compound  symmetry  system  theory  remark  result
orthorhombic MgPt3  Cmmm, #65  neutral Mg antisite on the Pt site (MgPt) (next to 4 Mg and 8 Pt), 32-atom cell, Pt-rich  HSE06  doubtful: it includes the strain energy of another functional's geometry  formation enthalpy 1.80 eV
MgPt4NiPd3  Fmm2  -  HSE06  doubtful  formation enthalpy -0.38 eV per atom
PdAu4SnAs2  Immm  -  PBEsol  -  formation enthalpy -0.02 eV per atom
monoclinic La3NPBi(010) surface  P21/m, #11  8.6 Å film  PBEsol  -  electron affinity (EA) 2.46 eV
trigonal LiLuSTe(11-20) surface  P3m1, #156  12.2 Å film  r2SCAN  -  ionisation energy 5.30 eV
orthorhombic Hf6CoPd2(010) surface  Amm2, #38  13.7 Å film  r²SCAN+rVV10  -  workfunction 4.34 eV
orthorhombic Rh2Ni  Pmmn, #59  -  r2SCAN  -  volume 12.9 Å³ per atom
Cs2MoOF5  I4mm  (100) surface, 9.7 Å film  r²SCAN+D3(BJ)  doubtful: it includes the strain energy of another functional's geometry  surface energy per unit area 0.19 J/m^2